PET-OMat-S+D3(BJ) (machine-learned potential) predicts that a neutral Cd self-interstitial (Cd(i)) in ordered Cd0.6Hg0.4Te (No. 8) (30 atoms per supercell, pure elements as reference) has a formation energy of 0.7 eV.

GGA-PBEsol gives neutral Ni on the As site (NiAs) in gersdorffite (nickel arsenic sulfide) (No. 198) (24 atoms per supercell, pure elements as reference) a formation energy of 1.8 eV.